| crystal | space group | case | functional | remark | result |
|---|---|---|---|---|---|
| gas-phase dissociative electron attachment e⁻ + toluene → C7H7 (SMILES Cc1[c]cccc1) + H⁻ | - | - | CCSD(T)//ωB97X-D3(BJ) | not checked against measurements | thermochemical threshold energy at 0 K 4.07 eV |
| Si(100)-(2×1) surface with every surface dimer terminated by one H per atom | - | etch step (*Ge)2(*SiH)SiH + HCl(g) → (*Ge)2SiHCl + *SiH2 (HCl breaking the Si-Si dimer bond; Ge in place of two of the site's Si neighbours), 1.18 nm² supercell | r2SCAN+rVV10 | - | length of the new Si-Cl bond in the product 2.07 Å; length of the new Si-H bond in the product 1.48 Å |
| the gas-phase ion-pair formation e⁻ + PH(iPr) → P(iPr)⁺ (rearranged) + H⁻ + e⁻ | - | - | B2GP-PLYP-D3(BJ)//ωB97X-D3(BJ) | not checked against measurements | thermochemical threshold energy at 0 K 10.61 eV |
| phosphorus-doped oxide (PSG) with 1 P per 8 Si (Si32P4O74 cell) | - | one Xe atom, single-cell bottleneck in a ring containing 9 silicon, 1 phosphorus and 10 oxygen atoms, center-to-nearest-atom distance 2.3 Å in the pristine glass, closest approach 2.79 Å between Xe and O | r2SCAN+rVV10 | the glass is a bond-switching model | length of the hop over the barrier 5.7 Å; largest net move of an atom of the glass in the hop over the barrier 0.9 Å; barrier of that single hop from its shallower side (at coarser settings) 0.12 eV; barrier of that single hop from its deeper side (at coarser settings) 2.62 eV |
| the aqueous cleavage of the Si-O bond of SiF3-OSi(NH2)3 (a cluster model of silicon oxynitride) by F⁻ | - | 3 further explicit waters, etchant at 1 mol/L, associative path | r2SCAN-D4/SMD//B3LYP-D4 | this method missed its lab check | Gibbs energy barrier at 25 °C (largest rise from the reactants or any minimum reached first) 44.3 kJ/mol; log10 of the Eyring rate per bond in s⁻¹ (25 °C, 1 mol/L of etchant) 5.0 |
| molybdenum monophosphide | P-6m2, hexagonal | H bound to the Mo vacancy, H coordinated by 2 Mo | DFT-r2SCAN | - | Bader charge of H -0.26 e; Bader volume of H 4.4 Å³ |
| wurtzite GaN with 4.17% Zn and 2.08% Nb on the cation sublattice | - | zero external stress, random alloy modelled by one Ga45Zn2NbN48 SQS | DFT-HSE06 | this method missed its lab check | computed band gap (counting any defect levels) 3.0 eV |
| monoclinic zirconium(IV) oxide | P2_1/c, monoclinic | Zr vacancy defect, N↑ − N↓ equivalent to 0 μB at q = 0 and 1 μB at q = -1 | HISS | this method missed its lab check | transition level above valence band (0/-1) 2.50 eV; transition level below conduction band (0/-1) 3.63 eV |
| gaseous TaH2 | - | name: tantalum dihydride | ωB97X-D3(BJ) | a ground state's spin is unsure | Ta-H distance (center to ligand) 1.801 Å; H-Ta-H angle 122 degrees |
| gas-phase reaction HfCpCl3 + Si(OCH3)(OSiH3)3 → Hf(CH3O)Cl3 + Si(OSiH3)3(cyclo[CHCHCHCHCH]) | - | second reactant: a molecular model of a methoxy group; surface modeled: silica | PW6B95-D3(BJ)//ωB97X-D3(BJ) | not checked against measurements; another of the model's groups binds in the highest saddle, which may lie too low | activation enthalpy at 298 K (from separated reactants, singlet path) 133.0 kJ/mol |
| gaseous BF2I | - | name: difluoroiodoborane | B2GP-PLYP-D3(BJ)//ωB97X-D3(BJ) | not checked against measurements | adiabatic electron affinity 0.29 eV; anion vertical detachment energy 1.92 eV |
| H-terminated Ge(110) except at the reaction site | - | reaction Si2H6(g) → SiH3* + SiH3* (dissociative adsorption) at two bonded surface atoms (bare Ge and bare Ge), 1.36 nm² supercell | r2SCAN+rVV10 | - | length of the new Si-Ge bond in the product (shorter of two) 2.39 Å; length of the new Si-Ge bond in the product (longer of two) 2.40 Å |
| famatinite Cu3SbS4 | I-42m, tetragonal | r²SCAN geometry | DFT-PBEsol | it has a gap, or nearly one, in some functional, so may be no metal | ballistic conductance per area (across the (001) plane) 0.0924 ×10¹⁵ S/m²; ballistic conductance per area (across the (100) plane) 0.109 ×10¹⁵ S/m²; ballistic conductance per area (across the (110) plane) 0.111 ×10¹⁵ S/m²; ballistic conductance per area (across the (101) plane) 0.106 ×10¹⁵ S/m²; ballistic conductance per area (across the (111) plane) 0.108 ×10¹⁵ S/m² |
| monoclinic HfO2 | P21/c | Sc on Hf's site next to interstitial H, net spin 1 μB at charge -1 and 0 μB at charge -2 | HISS | one charge is never the lowest (negative U); the pair isn't bound at some charges; this method missed its lab check | transition level above valence band (-1/-2) 3.61 eV; transition level below conduction band (-1/-2) 2.97 eV |
| Rh6Sn5B2 | P-62m, hexagonal | r²SCAN geometry | LAK + Boltzmann transport with a constant mean free path | the same calculation in r2SCAN missed its lab check | ordinary weak-field Hall coefficient at 295 K (negative if electron-like) (field along a) 2.27 ×10⁻¹⁰ m³/C; ordinary weak-field Hall coefficient at 295 K (negative if electron-like) (field along c) -3.96 ×10⁻¹⁰ m³/C; ordinary weak-field Hall coefficient at 295 K (negative if electron-like) (averaged over directions) 0.193 ×10⁻¹⁰ m³/C |
| one N atom replacing one O atom in amorphous In-Ga-Zn oxide (In:Ga:Zn atomic ratio 2:1:3) | - | - | HISS | a learned potential made the glass; not checked against measurements, and a related check on crystals missed | standard deviation over sites of the transition level (+1/-1) 0.36 eV; standard deviation over sites of the transition level above valence band (+1/-1) 0.33 eV |